Calculated properties

GGA-PBEsol gives Cd5SSe4 (space group #119) an E_f of -0.6 eV/atom.
r²SCAN gives Zr2Co3Si4 (space group Cmce) an E_f of -0.7 eV/atom.
r2SCAN-L predicts that Ag2ZnMgCs2S4 (space group #21) has an E_f of -1.0 eV/atom.
r²SCAN predicts that CuCo7 (space group #44) has an E_f of 0.0 eV/atom.
GGA-PBEsol gives Bi2InMgPd8Mn4 (space group #12) an E_f of -0.2 eV/atom.
GGA-PBEsol gives V4TiZrGe4 (space group #83) an E_f of -0.4 eV/atom.
r²SCAN gives Al2Ga3PSb4 (space group #160) an E_f of -0.2 eV/atom.
HSE predicts that BiCo3La3 (space group #176) (remark: doubtful: it includes the strain energy of another functional's geometry) has an E_f of -0.4 eV/atom.
vdW-DF-cx predicts that AuK2I2Br3 (space group #1) (remark: doubtful: it includes the strain energy of another functional's geometry) has an E_f of -1.2 eV/atom.
SevenNet-l3i5 (machine-learned potential) predicts that InMo5V6 (space group #71) has an E_f of -0.1 eV/atom.
GGA-PBEsol gives SrMg2PtGa (space group I4mm) an E_f of -0.5 eV/atom.
PET-OMat-S (machine-learned potential) predicts that Sn2SiTe3S (space group Cm) has an E_f of -0.2 eV/atom.